DFT results

We ran HSE06-D3(BJ)//r2SCAN+rVV10 on tricarbonyl(2,3-dimethylbutadiene)ruthenium adsorbed on HfO₂ (amorphous, bare surface) (1.19 nm² cell) (remark: not checked against measurements; one patch of a glass that a learned potential made) and found that its energy of molecular adsorption, with negative values meaning bound is -1.36 eV.
When Mo(CO)6 adsorbed on a full inhibitor layer of trimethoxy(propyl)silane (bound by Si(nPr)(OMe)3 → SiC5H13O2* + CH3O*; 1.7 per nm²) on clean TiN(100) surface (1.78 nm² cell) is calculated with optB88-vdW//r2SCAN+rVV10 (remark: not checked against measurements), the energy of molecular adsorption, with negative values meaning bound is -0.70 eV.
We ran r2SCAN+rVV10 on H2O adsorbed on a full inhibitor layer of butylamine (bound by BuNH2 → C4H10N* + ½ H2; 6.1 per nm²) on bare W(110) (1.48 nm² cell) (remark: this method missed its lab check on layers' densities and losses) and found that its energy of molecular adsorption, with negative values meaning bound is -0.11 eV.